{"compound": "CaHgI2(11-20) slab", "space_group": "R-3m, rhombohedral", "system": "d_slab = 15.4 Å", "method": "HSEsol", "calculated energy gap [eV]": 3.95}
{"compound": "Br4Cs2Mg(100) slab", "space_group": "I4/mmm, tetragonal", "system": "d_slab = 5.4 Å", "method": "PBEsol", "calculated energy gap [eV]": 3.79}
{"compound": "Cu2O4SiZn", "space_group": "C2/m, monoclinic", "method": "SevenNet-0+D3(BJ) (machine-learned potential)", "bulk modulus B0 [GPa]": 165}
{"compound": "orthorhombic beryllium silicon nitride", "space_group": "Pna21, orthorhombic", "system": "B-on-Si substitution, substituted fraction x = 1/16", "method": "r2SCAN", "cell parameter a [angstrom]": 4.953, "b-axis lattice constant [angstrom]": 5.716, "c lattice constant [angstrom]": 4.653, "⟨d⟩ from the doped site to its 4 NNs [angstrom]": 1.621, "change in average atomic volume [%]": -1.222}